Simulation summary

HSE06 run on K3UNb2O9 (P-3m1) finished: calculated band-gap energy = 2.9 eV